Calculated properties

| Crystal | System | Method | Net spin on the atom (in its Voronoi cell) [electrons] |
|---|---|---|---|
| diamond cubic silicon | Zn_{Si}, charge -1, spin 1/2, about Cs symmetry, nucleus: Si with 3 Si at 2.33 to 2.36 Å and 1 Zn at 2.36 Å, 3.87 Å from the atom with the most spin, mean of 2 alike | DD-PBE0 on HSE06 geometries | 0.037 |